Computed values

Crystal	System	Method	Valence band maximum below the vacuum level [eV]
(110)-oriented zinc blende SiC surface	6.2 Å film, hydrogen-capped	HSE06@PBE	5.76